Relaxed structures from a DFT study of interstitial Na at the threading screw (c-type) dislocation in AlN (P63mc)

They can include metastable forms and reference structures, such as a clean host or a free molecule. Learned potentials proposed many of the starting structures, and made any amorphous part.

The defect in the dipole's cell (Al336N336Na, charge +1), relaxed in r2SCAN:
673
Lattice="17.0646 -18.8737 2.4891 20.2065 18.8737 -2.4891 0 0 9.9566" pbc="T T T"
N 26.642 11.696 -1.438
N 17.381 11.666 -1.325
N 23.55 11.703 -1.25
N 15.86 14.312 -1.307
N 20.459 11.695 -1.211
N 18.915 14.404 -1.101
N 22.008 14.407 -1.059
Al 14.232 9.875 -1.007
Al 26.668 9.897 -0.898
Al 15.803 7.215 -0.819
Al 25.108 7.212 -0.775
Al 17.355 9.876 -0.761
Al 15.807 12.523 -0.809
N 20.457 17.109 -0.804
Al 20.452 9.89 -0.66
Al 23.556 9.899 -0.707
Al 25.117 12.587 -0.692
Al 17.35 4.502 -0.554
Al 18.901 7.189 -0.649
Al 22.004 7.199 -0.634
Al 18.902 12.582 -0.623
Al 22.008 12.589 -0.584
Al 20.456 4.498 -0.47
Al 23.574 4.513 -0.539
Al 17.353 15.267 -0.51
Al 20.459 15.278 -0.396
Al 18.909 1.811 -0.225
Al 22.037 1.815 -0.213
Na 29.405 0.875 -0.072
N 31.386 1.925 -0.078
N 4.918 4.502 -0.112
Al 1.817 0.885 0.079
Al 4.906 0.883 0.082
Al 35.995 0.884 0.125
N 7.984 4.609 0.097
Al 14.119 -0.916 0.197
Al 23.525 -0.872 0.157
Al 7.945 0.925 0.245
N 9.341 2.071 0.172
N 32.857 4.553 0.176
Al 32.854 0.935 0.253
N 27.988 -2.132 0.357
N 9.599 7.195 0.412
Al 15.768 -3.572 0.495
Al 6.457 3.591 0.478
Al 25.039 -3.664 0.599
Al 26.541 -1.153 0.59
N 29.693 4.448 0.632
N 11.163 4.497 0.591
N 11.153 9.873 0.567
N 29.793 -4.499 0.722
Al 11.07 1.499 0.673
Al 12.666 -3.518 0.818
Al 31.348 3.549 0.847
Al 7.978 6.338 0.815
N 12.711 7.196 0.77
N 28.187 7.189 0.833
Al 26.582 -6.388 0.937
Al 29.717 -1.671 0.902
Al 9.451 3.766 0.883
N 14.26 9.887 0.895
N 7.978 -4.475 1.04
Al 28.058 -3.861 1.035
N 12.879 1.959 1.038
N 26.633 9.88 1
N 26.646 4.435 1.094
N 14.285 4.55 1.1
N 15.819 7.205 1.082
N 25.085 7.18 1.119
N 17.362 9.896 1.138
N 15.806 12.591 1.087
Al 11.133 -6.27 1.164
N 31.53 -1.98 1.154
N 9.567 -1.727 1.21
Al 11.119 6.294 1.175
Al 29.773 6.267 1.226
N 20.45 9.895 1.24
N 23.541 9.897 1.192
N 25.089 12.599 1.21
Al 9.576 -8.968 1.292
Al 29.746 -6.322 1.309
N 4.901 -4.469 1.332
N 17.348 4.471 1.345
N 18.902 7.181 1.251
N 21.996 7.183 1.268
Al 12.674 8.983 1.335
N 18.903 12.607 1.276
N 21.996 12.604 1.316
N 20.445 4.47 1.432
N 23.546 4.466 1.365
Al 28.223 8.984 1.434
N 17.347 15.309 1.382
Al 8.016 -6.288 1.533
Al 9.566 -3.607 1.497
N 6.432 -1.77 1.516
Al 14.228 11.668 1.498
N 20.448 15.304 1.502
N 34.419 -1.749 1.629
N 15.771 1.747 1.581
N 25.074 1.717 1.577
Al 28.181 3.469 1.585
Al 12.706 3.677 1.561
Al 14.238 6.337 1.581
Al 26.67 6.282 1.587
Al 15.791 8.997 1.63
Al 26.652 11.657 1.644
Al 31.368 -3.715 1.685
N 3.354 -1.767 1.658
N 28.04 1.555 1.693
N 18.881 1.767 1.674
N 21.984 1.763 1.685
Al 25.107 8.983 1.69
Al 17.336 6.293 1.814
Al 23.556 6.292 1.839
Al 18.896 8.986 1.798
Al 22.002 8.99 1.821
Al 17.344 11.682 1.755
Al 23.555 11.686 1.827
Al 15.775 14.373 1.763
Al 6.469 -3.604 1.902
Al 15.773 3.604 1.917
Al 25.1 3.579 1.93
Al 20.446 6.292 1.906
Al 20.448 11.687 1.865
N 17.303 -0.929 1.996
N 20.423 -0.927 1.998
N 1.805 0.926 1.979
N 4.907 0.931 1.987
N 35.961 0.932 2.021
Al 18.888 14.382 1.975
Al 22.003 14.38 2.018
Al 3.36 -3.597 2.064
N 14.095 -0.974 2.117
N 23.53 -0.953 2.061
N 7.952 0.942 2.11
Al 18.883 3.6 2.076
Al 21.993 3.6 2.085
Al 7.886 -0.885 2.214
Al 10.672 -0.713 2.198
Al 14.136 0.946 2.189
N 32.766 0.967 2.178
N 18.875 -14.374 2.321
N 18.869 -3.61 2.271
N 21.978 -3.621 2.312
Al 4.898 -0.909 2.327
Al 32.816 -0.935 2.261
Al 17.313 0.911 2.34
Al 20.444 17.069 2.267
N 15.76 -14.361 2.402
N 15.753 -3.612 2.39
N 26.568 -1.025 2.391
Al 1.806 -0.907 2.367
Al 35.97 -0.905 2.37
Al 26.463 0.842 2.421
Al 20.42 0.909 2.378
Al 23.504 0.896 2.371
N 10.983 1.003 2.437
N 6.475 3.619 2.384
N 17.322 -11.681 2.502
N 20.428 -11.683 2.483
N 18.875 -8.988 2.52
N 17.32 -6.293 2.493
N 20.426 -6.299 2.455
N 25.076 -3.666 2.498
N 23.522 -11.659 2.611
N 15.773 -8.989 2.621
N 21.977 -8.991 2.566
N 23.532 -6.327 2.569
Al 29.082 0.449 2.615
N 14.214 -11.653 2.668
N 14.21 -6.329 2.683
N 12.637 -3.674 2.723
Al 15.738 -1.764 2.73
Al 18.86 -1.781 2.677
Al 21.957 -1.792 2.715
N 29.635 -1.212 2.709
Al 3.36 1.782 2.666
N 9.554 3.695 2.742
N 8.024 6.321 2.714
Al 20.426 -15.297 2.848
N 25.092 -9.019 2.756
N 26.628 -6.37 2.835
Al 6.44 1.783 2.77
Al 34.41 1.782 2.768
N 31.287 3.676 2.761
Al 17.327 -15.29 2.86
N 12.646 -8.978 2.867
Al 20.413 -4.486 2.935
N 28.154 -3.803 2.89
Al 24.991 -1.854 2.928
Al 14.227 -15.278 3.012
Al 18.878 -12.598 3.025
N 11.08 -11.669 2.967
Al 17.322 -4.475 2.972
Al 9.495 1.85 3.042
Al 4.91 4.48 2.965
Al 15.781 -12.584 3.116
Al 21.968 -12.596 3.081
Al 17.333 -9.894 3.138
Al 20.42 -9.896 3.113
Al 18.874 -7.187 3.077
Al 21.958 -7.197 3.121
N 11.083 -6.293 3.064
Al 23.495 -4.521 3.051
N 11.16 6.274 3.075
N 29.743 6.335 3.12
Al 23.504 -9.89 3.239
N 9.532 -8.981 3.19
Al 15.79 -7.195 3.189
N 29.778 -6.311 3.207
Al 14.241 -4.529 3.172
Al 7.978 4.516 3.229
Al 32.902 4.548 3.212
N 12.709 8.969 3.235
Al 12.685 -12.555 3.35
Al 14.236 -9.872 3.308
Al 25.048 -7.236 3.317
Al 12.725 -1.953 3.313
Al 28.086 -2.016 3.278
Al 31.364 1.945 3.338
N 28.191 9.002 3.335
N 7.954 -6.323 3.432
Al 26.561 -4.592 3.372
N 9.422 -3.718 3.366
N 14.26 11.673 3.396
Al 26.629 -9.896 3.494
Al 12.679 -7.188 3.463
N 12.671 3.521 3.457
N 28.088 3.744 3.481
N 14.251 6.271 3.475
N 26.602 6.35 3.482
Al 9.565 7.181 3.484
N 15.808 8.976 3.527
N 26.633 11.68 3.544
Al 11.123 -9.881 3.596
Al 28.179 -7.217 3.621
N 31.296 -3.567 3.574
N 25.077 9.006 3.59
Al 11.121 9.872 3.648
N 15.819 14.395 3.646
Al 11.099 -4.504 3.654
Al 11.075 4.492 3.689
Al 29.768 4.559 3.67
N 17.349 6.269 3.713
N 23.533 6.279 3.741
N 18.904 8.978 3.697
N 21.995 8.988 3.722
N 17.362 11.685 3.651
N 23.546 11.706 3.726
Al 9.566 -7.199 3.816
Al 29.708 -4.547 3.831
N 6.426 -3.572 3.811
N 10.962 -1.37 3.794
N 15.787 3.562 3.807
N 25.052 3.557 3.836
N 20.443 6.274 3.805
N 20.453 11.695 3.766
Al 12.663 7.182 3.859
Al 28.214 7.217 3.904
N 18.907 14.401 3.878
N 22.008 14.408 3.919
N 3.337 -3.57 3.964
N 29.645 1.305 3.986
N 18.884 3.573 3.973
N 21.975 3.569 3.984
Al 14.226 9.876 3.974
N 7.903 -0.866 4.061
N 14.123 0.866 4.103
Al 26.659 9.888 4.08
Al 15.786 12.573 4.147
Al 7.966 -4.589 4.156
Al 9.286 -2.052 4.197
N 4.88 -0.876 4.225
N 32.762 -0.872 4.172
N 17.305 0.877 4.232
Al 14.197 4.483 4.153
Al 26.57 4.618 4.157
Al 15.777 7.187 4.159
Al 25.083 7.235 4.201
Al 17.339 9.882 4.213
N 20.471 17.106 4.168
Al 31.1 -1.776 4.3
N 1.792 -0.878 4.265
N 35.947 -0.875 4.263
N 20.414 0.876 4.275
N 23.491 0.86 4.268
N 26.535 0.854 4.301
Al 12.448 1.759 4.255
Al 27.945 2.066 4.28
Al 18.884 7.189 4.326
Al 21.991 7.2 4.344
Al 20.445 9.89 4.317
Al 23.548 9.906 4.27
Al 25.116 12.589 4.286
Al 4.901 -4.499 4.41
Al 17.312 4.494 4.42
Al 23.527 4.51 4.442
Al 18.896 12.581 4.354
Al 22.005 12.59 4.394
Al 20.427 4.501 4.508
Al 17.347 15.267 4.466
N 15.803 -1.819 4.625
N 18.887 -1.811 4.575
N 21.988 -1.819 4.616
N 3.387 1.809 4.566
Al 15.703 1.803 4.601
Al 20.46 15.276 4.579
N 20.429 -15.263 4.748
Al 3.348 -1.807 4.742
Al 6.432 -1.806 4.654
Al 34.356 -1.802 4.657
N 6.524 1.807 4.67
Al 18.852 1.809 4.745
Al 25.009 1.822 4.712
N 34.474 1.839 4.659
N 17.317 -15.258 4.759
N 20.433 -4.504 4.835
N 25.078 -1.852 4.804
Al 21.954 1.81 4.766
N 14.2 -15.248 4.908
N 18.878 -12.579 4.925
N 17.329 -4.503 4.871
N 9.711 1.852 4.9
N 4.944 4.494 4.867
N 15.765 -12.567 5.015
N 21.985 -12.576 4.982
N 17.33 -9.892 5.036
N 20.432 -9.89 5.013
N 18.881 -7.195 4.977
N 21.984 -7.201 5.02
N 23.542 -4.527 4.95
N 23.536 -9.887 5.137
N 15.789 -7.218 5.086
N 14.267 -4.604 5.067
N 12.91 -2.066 5.147
N 28.226 -1.918 5.101
Al 17.341 -0.879 5.07
Al 20.426 -0.883 5.078
Al 1.831 0.885 5.056
Al 4.942 0.88 5.071
Al 36.013 0.888 5.087
N 8.063 4.508 5.119
N 32.951 4.665 5.103
Al 17.324 -17.086 5.167
N 12.659 -12.522 5.237
N 14.215 -9.862 5.205
N 25.095 -7.225 5.213
Al 14.303 -0.92 5.224
Al 23.514 -0.885 5.158
Al 8.135 0.92 5.173
N 31.617 2.146 5.185
N 26.648 -4.554 5.258
Al 26.678 -0.973 5.292
Al 32.978 0.949 5.261
Al 18.879 -14.395 5.399
N 26.665 -9.898 5.393
N 12.651 -7.188 5.364
Al 18.881 -3.578 5.352
Al 21.974 -3.59 5.39
N 9.613 7.186 5.382
Al 15.78 -14.386 5.481
N 11.096 -9.862 5.493
N 28.227 -7.213 5.52
Al 20.426 -6.284 5.534
Al 15.789 -3.589 5.456
Al 6.482 3.574 5.473
N 11.156 9.875 5.548
Al 17.337 -11.692 5.58
Al 20.426 -11.694 5.562
Al 18.882 -8.988 5.598
Al 21.97 -8.991 5.648
Al 17.339 -6.282 5.568
N 11.087 -4.491 5.553
Al 25.064 -3.62 5.594
Al 11.18 -1.495 5.647
N 11.183 4.496 5.582
N 29.798 4.616 5.556
Al 14.245 -11.659 5.741
Al 23.511 -11.684 5.7
Al 15.8 -8.993 5.702
N 9.537 -7.187 5.716
Al 23.52 -6.306 5.653
N 29.784 -4.515 5.722
Al 29.929 1.591 5.726
Al 25.073 -9.011 5.838
Al 14.27 -6.337 5.775
Al 9.584 3.521 5.805
Al 8.02 6.284 5.785
N 12.707 7.185 5.756
N 28.186 7.228 5.812
Al 12.685 -8.976 5.942
Al 26.623 -6.332 5.913
Al 12.797 -3.763 5.852
Al 31.486 3.852 5.874
N 14.259 9.878 5.872
Al 11.134 -11.652 6.033
Al 28.17 -3.578 5.962
N 9.372 -1.954 6.008
N 14.27 4.482 6.035
N 26.534 4.631 6.039
N 26.638 9.916 5.981
N 15.835 12.55 6.046
Al 11.129 -6.29 6.128
N 7.965 -4.543 6.059
N 28.097 2.125 6.127
N 15.81 7.186 6.054
N 25.055 7.248 6.101
N 17.364 9.878 6.111
N 12.685 1.733 6.199
Al 11.116 6.275 6.166
Al 29.82 6.393 6.209
N 18.899 7.18 6.226
N 21.984 7.196 6.243
N 20.448 9.898 6.218
N 23.533 9.921 6.17
N 25.099 12.616 6.185
Al 9.574 -8.978 6.266
Al 29.732 -6.304 6.3
N 4.9 -4.464 6.31
N 31.275 -1.712 6.281
N 17.344 4.476 6.322
N 23.522 4.494 6.34
Al 12.675 8.976 6.312
N 18.911 12.599 6.256
N 22 12.611 6.294
Al 28.207 3.969 6.373
N 20.439 4.477 6.409
Al 28.227 9.024 6.414
N 17.375 15.301 6.374
Al 8.009 -6.332 6.534
Al 9.542 -3.674 6.526
N 6.479 -1.742 6.549
N 15.815 1.776 6.504
Al 12.683 3.612 6.489
Al 14.231 6.293 6.535
Al 14.238 11.661 6.462
N 20.467 15.305 6.478
Al 31.295 -3.607 6.587
N 3.369 -1.764 6.642
N 34.449 -1.771 6.56
N 18.886 1.773 6.646
N 24.985 1.798 6.587
Al 26.63 6.399 6.6
Al 15.788 8.983 6.602
Al 26.675 11.701 6.623
N 21.965 1.774 6.668
Al 25.099 9.032 6.678
Al 17.359 11.655 6.73
Al 15.839 14.29 6.743
Al 17.335 6.294 6.792
Al 23.544 6.318 6.818
Al 18.899 8.981 6.775
Al 22.001 9 6.8
Al 20.456 11.687 6.844
Al 23.562 11.703 6.806
Al 6.474 -3.599 6.881
Al 15.777 3.609 6.894
Al 25.094 3.659 6.928
Al 20.443 6.297 6.884
Al 3.364 -3.595 7.046
N 17.343 -0.927 6.975
N 20.44 -0.923 6.98
N 1.832 0.925 6.956
N 4.95 0.932 6.965
N 36.007 0.932 6.991
Al 18.914 14.373 6.955
Al 22.02 14.384 6.997
N 17.343 -17.057 7.064
N 14.298 -0.937 7.089
N 23.544 -0.923 7.056
N 32.969 0.949 7.129
N 8.158 0.979 7.093
Al 18.884 3.604 7.051
Al 21.989 3.612 7.065
N 26.676 -0.994 7.23
Al 8.112 -0.943 7.16
Al 11.574 0.716 7.18
Al 26.408 0.836 7.217
Al 14.36 0.889 7.199
N 18.891 -14.374 7.299
N 18.884 -3.609 7.252
N 21.989 -3.616 7.29
Al 1.824 -0.907 7.344
Al 4.934 -0.908 7.309
Al 33.003 -0.878 7.259
Al 36.003 -0.907 7.339
Al 30.186 -0.707 7.295
Al 17.345 0.914 7.316
Al 20.484 17.068 7.251
N 15.786 -14.353 7.381
N 20.435 -6.3 7.434
N 15.776 -3.614 7.362
N 11.265 -1 7.413
Al 20.424 0.913 7.36
Al 23.487 0.926 7.379
N 6.497 3.615 7.368
N 17.337 -11.676 7.48
N 20.442 -11.687 7.462
N 18.885 -8.989 7.498
N 21.989 -8.997 7.546
N 17.331 -6.294 7.468
N 25.089 -3.642 7.489
N 29.972 1.062 7.485
N 23.549 -11.687 7.596
N 14.248 -11.614 7.639
N 15.787 -8.975 7.6
N 23.542 -6.319 7.551
Al 3.387 1.781 7.64
N 25.102 -9.017 7.733
N 14.23 -6.311 7.675
N 12.695 -3.69 7.711
Al 18.884 -1.781 7.66
Al 21.974 -1.788 7.694
Al 6.512 1.766 7.704
N 9.613 3.677 7.71
N 31.36 3.753 7.727
N 8.038 6.33 7.676
Al 17.343 -15.289 7.839
Al 20.442 -15.298 7.825
N 12.66 -8.955 7.841
N 26.652 -6.353 7.803
Al 15.808 -1.78 7.752
Al 25.071 -1.809 7.823
Al 34.499 1.799 7.78
N 11.117 -11.613 7.937
Al 17.336 -4.48 7.947
Al 20.424 -4.485 7.913
N 28.206 -3.669 7.868
Al 4.921 4.472 7.946
Al 14.251 -15.257 7.976
Al 18.888 -12.597 8.004
N 11.089 -6.264 8.029
Al 23.509 -4.508 8.026
Al 12.755 -1.846 8.019
Al 28.36 2.036 7.979
Al 15.795 -12.573 8.09
Al 21.982 -12.604 8.063
Al 17.342 -9.89 8.117
Al 20.429 -9.898 8.091
Al 18.882 -7.187 8.055
Al 21.968 -7.199 8.098
Al 31.53 1.925 8.052
N 11.165 6.294 8.067
N 29.777 6.363 8.107
Al 23.52 -9.904 8.214
N 9.54 -8.951 8.169
Al 15.803 -7.187 8.175
N 29.775 -6.304 8.201
Al 14.271 -4.511 8.199
Al 8.007 4.529 8.158
Al 32.943 4.565 8.243
N 12.713 8.979 8.212
Al 12.734 -12.481 8.328
Al 14.252 -9.845 8.287
Al 25.064 -7.226 8.283
Al 26.604 -4.56 8.284
Al 9.525 1.954 8.296
N 28.256 3.824 8.251
N 28.196 9.008 8.311
Al 12.688 -7.168 8.436
N 7.995 -6.26 8.429
N 9.576 -3.516 8.422
N 12.828 3.72 8.359
N 14.293 6.325 8.436
N 14.271 11.667 8.364
Al 26.633 -9.904 8.47
N 31.424 -3.691 8.466
Al 28.109 -1.947 8.457
N 26.64 6.32 8.493
Al 9.567 7.184 8.467
N 15.822 8.991 8.503
Al 11.14 -9.837 8.576
Al 28.183 -7.212 8.604
Al 11.15 4.504 8.649
N 25.089 9.002 8.575
Al 11.121 9.867 8.626
Al 11.173 -4.485 8.652
Al 29.859 4.585 8.686
N 17.365 6.276 8.694
N 23.543 6.287 8.716
N 18.915 8.974 8.677
N 22.001 8.988 8.7
Al 9.584 -7.17 8.808
Al 29.767 -4.517 8.768
N 6.458 -3.555 8.772
N 11.289 1.37 8.778
N 15.824 3.575 8.804
N 25.116 3.617 8.811
N 20.457 6.273 8.784
Al 12.681 7.196 8.826
N 3.358 -3.567 8.944
N 29.877 -1.294 8.945
N 26.943 1.221 8.927
Al 28.237 7.222 8.893
N 14.351 0.868 9.046
N 18.914 3.573 8.95
N 22.013 3.575 8.963
Al 8.049 -4.476 9.115
N 8.122 -0.862 9.073
N 32.975 -0.859 9.114
Al 26.719 4.531 9.149
Al 9.794 -1.755 9.223
N 1.824 -0.878 9.243
N 4.939 -0.874 9.201
N 36.007 -0.874 9.238
N 17.375 0.88 9.215
Al 12.965 2.052 9.183
Al 14.283 4.59 9.153
Al 31.586 -2.023 9.288
N 20.475 0.883 9.258
N 23.631 0.894 9.26
Al 4.932 -4.484 9.386
N 3.362 1.811 9.539
Al 6.542 -1.798 9.569
N 18.872 -1.805 9.56
N 21.992 -1.809 9.591
N 6.447 1.823 9.6
Al 15.819 1.809 9.643
Al 25.273 1.853 9.61
N 17.331 -15.258 9.739
N 20.442 -15.263 9.724
N 25.08 -1.851 9.732
Al 3.389 -1.803 9.713
N 15.733 -1.802 9.652
Al 34.464 -1.808 9.687
N 34.432 1.822 9.68
N 17.308 -4.492 9.849
N 20.424 -4.499 9.812
N 14.223 -15.24 9.883
N 18.881 -12.576 9.903
N 23.518 -4.533 9.925
N 12.55 -1.848 9.875
N 15.773 -12.558 9.991
N 21.989 -12.583 9.962
N 17.324 -9.88 10.016
N 20.428 -9.89 9.991
N 18.871 -7.189 9.956
N 21.973 -7.204 9.996
Al 17.353 -17.087 10.146
N 23.53 -9.895 10.11
N 15.766 -7.185 10.071
N 14.191 -4.503 10.089
Al 17.312 -0.876 10.059
Al 20.426 -0.88 10.056
N 12.682 -12.51 10.227
N 14.216 -9.85 10.186
N 25.071 -7.251 10.181
N 26.585 -4.645 10.181
N 12.64 -7.174 10.333
Al 18.869 -3.575 10.329
Al 18.89 -14.393 10.377
N 26.664 -9.897 10.372
Al 21.963 -3.584 10.369
Al 15.796 -14.376 10.457
Al 20.429 -11.695 10.54
N 11.103 -9.847 10.473
N 28.22 -7.213 10.508
Al 20.419 -6.281 10.512
N 11.068 -4.488 10.545
Al 17.34 -11.684 10.559
Al 18.88 -8.983 10.577
Al 21.966 -8.994 10.623
Al 17.329 -6.271 10.551
Al 23.507 -6.317 10.626
Al 23.516 -11.689 10.669
Al 14.259 -11.646 10.729
Al 15.794 -8.972 10.682
N 9.541 -7.174 10.704
Al 14.231 -6.28 10.748
Al 25.061 -9.027 10.814
Al 12.688 -8.958 10.924
Al 11.156 -11.632 11.028
N 17.325 -17.059 12.046
